Calculated properties

exchange reaction ScHBr2(g) + AlH3(g) → ScH2Br(g) + AlH2Br(g) | PW6B95-D3(BJ)//ωB97X-D3(BJ) (remark: not checked against measurements) | enthalpy change from reactants to products at 298 K: 68.3 kJ/mol
exchange reaction MoHCl4(g) + AlH3(g) → MoH2Cl3(g) + AlH2Cl(g) | PBE0-D3(BJ)//ωB97X-D3(BJ) (remark: not checked against measurements) | enthalpy change from reactants to products at 298 K: -111.8 kJ/mol
protolytic elimination of HF from Ti(CH3O)F3 + CH3OH to form Ti(CH3O)2F2 in the gas phase | r2SCAN-D4//ωB97X-D3(BJ) (remark: the same calculation in ωB97M-V missed its lab check on transition metals' reaction enthalpies) | enthalpy change from reactants to products at 298 K: 33.2 kJ/mol
the gas-phase ligand exchange PtH(MeCp)(CH3)2 + SiH4 → PtH2(MeCp)(CH3) + SiH3CH3 | r2SCAN-D4//ωB97X-D3(BJ) (remark: not checked against measurements) | enthalpy change from reactants to products at 298 K: -61.4 kJ/mol
protonolysis reaction PtF6 + CH3C(O)OH → Pt(CH3C(O)O)F5 + HF in the gas phase | ωB97M-V//ωB97X-D3(BJ) (remark: this method missed its lab check on transition metals' reaction enthalpies; strong spin-orbit coupling is left out) | enthalpy change from reactants to products at 298 K: -119.4 kJ/mol | ΔrG(100 °C, 1 bar): -117.1 kJ/mol | ΔrG(200 °C, 1 bar): -116.5 kJ/mol | ΔrG(300 °C, 1 bar): -116.2 kJ/mol | ΔrG(400 °C, 1 bar): -115.9 kJ/mol
exchange reaction SiHBr3(g) + SiH4(g) → SiH2Br2(g) + SiH3Br(g) | CCSD(T)//ωB97X-D3(BJ) (remark: not checked against measurements) | enthalpy change from reactants to products at 298 K: 2.0 kJ/mol
IrCl(CO)2 + N2O → IrOCl(CO)2 + N2 (O transfer, gas phase) | CCSD(T)//ωB97X-D3(BJ) (remark: the same calculation in ωB97M-V missed its lab check on transition metals' reaction enthalpies; a ground state's spin is unsure; strong spin-orbit coupling is left out) | enthalpy change from reactants to products at 298 K: -78.0 kJ/mol
gas-phase oxidative addition of HI to IrCl(CO)3 to form IrHClI(CO)3 | ωB97M-V//ωB97X-D3(BJ) (remark: this method missed its lab check on transition metals' reaction enthalpies; the path may end in a higher isomer of the product) | enthalpy change from reactants to products at 298 K: -72.6 kJ/mol | ΔrG(100 °C, 1 bar): -15.4 kJ/mol | ΔrG(200 °C, 1 bar): 0.4 kJ/mol | ΔrG(300 °C, 1 bar): 16.1 kJ/mol | ΔrG(400 °C, 1 bar): 31.8 kJ/mol
protolytic elimination of HCl from SiCl3I + HI to form SiCl2I2 in the gas phase | PBE0-D3(BJ)//ωB97X-D3(BJ) | enthalpy change from reactants to products at 298 K: 13.2 kJ/mol
the gas-phase protolysis SiH3N(CH3)2 + (CH3)3CNH2 → SiH3NHC(CH3)3 + HN(CH3)2 | PBE0-D3(BJ)//ωB97X-D3(BJ) | enthalpy change from reactants to products at 298 K: 1.4 kJ/mol
the gas-phase protolysis W(NH2)2F4 + NH3 → W(NH2)3F3 + HF | CCSD(T)//ωB97X-D3(BJ) (remark: the same calculation in ωB97M-V missed its lab check on transition metals' reaction enthalpies) | enthalpy change from reactants to products at 298 K: 33.4 kJ/mol
gas-phase oxidative addition of CH4 to Pt(CH3)2(CO) to form PtH(CH3)3(CO) | r2SCAN-D4//ωB97X-D3(BJ) (remark: the same calculation in ωB97M-V missed its lab check on transition metals' reaction enthalpies; a species has a lower, rearranged form) | enthalpy change from reactants to products at 298 K: 118.2 kJ/mol
exchange reaction SiH2F2(g) + BH3(g) → SiH3F(g) + BH2F(g) | PW6B95-D3(BJ)//ωB97X-D3(BJ) (remark: not checked against measurements) | enthalpy change from reactants to products at 298 K: -3.4 kJ/mol
gas-phase abstraction reaction of MoBr4 with SiCl3 to give MoBr3 and SiBrCl3 | ωB97M-V//ωB97X-D3(BJ) (remark: this method missed its lab check on transition metals' reaction enthalpies) | enthalpy change from reactants to products at 298 K: -126.6 kJ/mol | ΔrG(100 °C, 1 bar): -127.8 kJ/mol | ΔrG(200 °C, 1 bar): -128.7 kJ/mol | ΔrG(300 °C, 1 bar): -129.6 kJ/mol | ΔrG(400 °C, 1 bar): -130.5 kJ/mol
the gas-phase abstraction Si(CH3)4 + CF3 → Si(CH2)(CH3)3 + CHF3 | CCSD(T)//ωB97X-D3(BJ) | enthalpy change from reactants to products at 298 K: -24.3 kJ/mol
protolytic elimination of HCl from SiCl4 + CH3C(O)OH to form SiCl3OC(CH3)(O) in the gas phase | CCSD(T)//ωB97X-D3(BJ) | enthalpy change from reactants to products at 298 K: -6.9 kJ/mol
protolytic elimination of HCl from Rh(OH)Cl2 + H2O to form Rh(OH)2Cl in the gas phase | r2SCAN-D4//ωB97X-D3(BJ) (remark: the same calculation in ωB97M-V missed its lab check on transition metals' reaction enthalpies; a ground state's spin is unsure) | enthalpy change from reactants to products at 298 K: 43.5 kJ/mol
gas-phase abstraction Ru(C6H6)(chd) + O → Ru(cyclo[CH2CHCHCHCHCH])(C6H6) + OH, chd: 1,3-cyclohexadiene | PW6B95-D3(BJ)//ωB97X-D3(BJ) (remark: the same calculation in ωB97M-V missed its lab check on transition metals' reaction enthalpies) | enthalpy change from reactants to products at 298 K: -79.4 kJ/mol
the gas-phase oxidative addition RhH(CO)3 + H2S → RhH2(SH)(CO)3 | CCSD(T)//ωB97X-D3(BJ) (remark: the same calculation in ωB97M-V missed its lab check on transition metals' reaction enthalpies; the path may end in a higher isomer of the product) | enthalpy change from reactants to products at 298 K: -10.9 kJ/mol
the gas-phase oxygen transfer MoBr4 + N2O → MoOBr4 + N2 | CCSD(T)//ωB97X-D3(BJ) (remark: the same calculation in ωB97M-V missed its lab check on transition metals' reaction enthalpies) | enthalpy change from reactants to products at 298 K: -290.6 kJ/mol
exchange reaction NbBr5(g) + SiH(CH3)3(g) → NbHBr4(g) + SiBr(CH3)3(g) | r2SCAN-D4//ωB97X-D3(BJ) (remark: not checked against measurements) | enthalpy change from reactants to products at 298 K: -6.1 kJ/mol
exchange reaction MoO2F2(g) + SiH2I2(g) → MoO2FI(g) + SiH2FI(g) | ωB97M-V//ωB97X-D3(BJ) (remark: not checked against measurements) | enthalpy change from reactants to products at 298 K: -50.7 kJ/mol | ΔrG(100 °C, 1 bar): -55.4 kJ/mol | ΔrG(200 °C, 1 bar): -56.7 kJ/mol | ΔrG(300 °C, 1 bar): -58.1 kJ/mol | ΔrG(400 °C, 1 bar): -59.4 kJ/mol
gas-phase oxidative addition Ru(Me-amd)2(CO) + CH3OH → RuH(Me-amd)2(CH3O)(CO), Me-amd: N,N'-dimethylacetamidinate | r2SCAN-D4//ωB97X-D3(BJ) (remark: the same calculation in ωB97M-V missed its lab check on transition metals' reaction enthalpies; the path may end in a higher isomer of the product) | enthalpy change from reactants to products at 298 K: -4.9 kJ/mol
exchange reaction ZrHF3(g) + SiH4(g) → ZrH2F2(g) + SiH3F(g) | r2SCAN-D4//ωB97X-D3(BJ) (remark: not checked against measurements) | enthalpy change from reactants to products at 298 K: 115.9 kJ/mol
the gas-phase abstraction Pt(CH3)2(CO)2 + CH3 → Pt(CH2)(CH3)(CO)2 + CH4 | r2SCAN-D4//ωB97X-D3(BJ) (remark: the same calculation in ωB97M-V missed its lab check on transition metals' reaction enthalpies) | enthalpy change from reactants to products at 298 K: -32.8 kJ/mol
the gas-phase ligand exchange SiH(CH3)2(N(CH3)2) + BH3 → SiH2(CH3)(N(CH3)2) + BH2CH3 | PBE0-D3(BJ)//ωB97X-D3(BJ) (remark: not checked against measurements) | enthalpy change from reactants to products at 298 K: -11.7 kJ/mol
the gas-phase abstraction Co(Me-amd)2 + H → Co(CH3NC(CH2)NCH3)(Me-amd) + H2, Me-amd: N,N'-dimethylacetamidinate | ωB97M-V//ωB97X-D3(BJ) (remark: this method missed its lab check on transition metals' reaction enthalpies; a ground state's spin is unsure) | enthalpy change from reactants to products at 298 K: -21.6 kJ/mol | ΔrG(100 °C, 1 bar): -29.1 kJ/mol | ΔrG(200 °C, 1 bar): -31.7 kJ/mol | ΔrG(300 °C, 1 bar): -34.4 kJ/mol | ΔrG(400 °C, 1 bar): -37.3 kJ/mol
exchange reaction RuF5(g) + TiCl4(g) → RuClF4(g) + TiCl3F(g) | r2SCAN-D4//ωB97X-D3(BJ) (remark: not checked against measurements) | enthalpy change from reactants to products at 298 K: -82.8 kJ/mol
the gas-phase ligand exchange InH2F + SiH4 → InH3 + SiH3F | PW6B95-D3(BJ)//ωB97X-D3(BJ) (remark: not checked against measurements) | enthalpy change from reactants to products at 298 K: -43.8 kJ/mol
gas-phase protonolysis of (MeCp)Rh(chd) by CH3SH, giving Rh(CH3S)(chd) and MeCpH, MeCpH: 1-methylcyclopentadiene, chd: 1,3-cyclohexadiene | PW6B95-D3(BJ)//ωB97X-D3(BJ) (remark: the same calculation in ωB97M-V missed its lab check on transition metals' reaction enthalpies) | enthalpy change from reactants to products at 298 K: 121.2 kJ/mol
gas-phase oxidative addition of SiH2Cl2 to RuCl2(CO)2 to form RuH(SiHCl2)Cl2(CO)2 | PBE0-D3(BJ)//ωB97X-D3(BJ) (remark: the same calculation in ωB97M-V missed its lab check on transition metals' reaction enthalpies; a species has a lower, rearranged form; a species has a lower isomer) | enthalpy change from reactants to products at 298 K: -45.5 kJ/mol
exchange reaction SnH2Cl2(g) + SiH4(g) → SnH3Cl(g) + SiH3Cl(g) | PBE0-D3(BJ)//ωB97X-D3(BJ) (remark: not checked against measurements) | enthalpy change from reactants to products at 298 K: -2.8 kJ/mol